DFT results

compound & symmetry & theory & shear modulus (Hill average) [GPa] & Young's modulus (Hill average) [GPa] & highest zone-centre vibration of the computed cell [cm⁻¹] & energy of mixing from Hg3S2Se and Zn3S2Se in the Cm structure [meV/atom] \\
\hline
Zn5HgS4Se2 & Cm & PET-OMAD-S (machine-learned potential) & 28.21 & 74.38 & 321.9 & 4.739 \\